First-principles data

| Formula | Space group | Theory | Remark | E_mix (ref. MoFeGa₂Ge₂ and WFeGa₂Ge₂, both P-4m2) [meV per atom] |
|---|---|---|---|---|
| ordered Mo₀.₅W₀.₅FeGa₂Ge₂ | I-42m | AM05 | doubtful: it includes the strain energy of another functional's geometry | -1.022 |